DFT results

threefold-coordinated Si atom with one dangling bond and three Si neighbours, near the interface between HfO2 and Si(001), 0.7 Å into the Si from interface 2, the lower (001) face of Si against HfO2, total charge 0, reaction: Si-Cl + H2O → Si-OH + HCl
functional: r2SCAN+rVV10
remark: one path at one site in one model; an end point may not be fully relaxed; the path dips below its end; not checked against measurements
energy of the final state relative to the neutral passivated site alone and H2O in the gas: -0.29 eV